crystal & case & theory & remark & result \\
\hline
Cl substituting for Al at the coincidence interface of Al3Sc(111) with Ti-terminated TiN(111) & one solute atom per 0.87 nm², matched at 1:4 surface cells, rotated by 0°, TiN strained by -3.4% and -3.4% & RPBE & the same calculation in r2SCAN missed its lab check; an idealized interface, with no sites tried inside the TiN; the conductor would break within itself first & Rice-Wang change in work of separation per solute atom, solute on the TiN fracture surface (negative if embrittling) -3.35 eV \\
P in place of Si at the Σ3 (112)[1-10] symmetric tilt boundary of CaF2-structure CoSi2 & one solute atom per 1.04 nm² & RPBE & not checked against measurements; the fracture surfaces are metastable & Rice-Wang change in work of separation per solute atom, solute at its most stable site on either fracture surface (negative if embrittling) -0.72 eV \\